Simulation summary

When HF on an initially clean (100) surface of TiN (coverage 0.86 per nm², reacted: split into F (on Ti) and H (on Ti), 1 F-H bond opened) is calculated with vdW-DF2, the shortest interfacial F-Ti bond, adsorbate F to substrate Ti is 1.84 angstrom.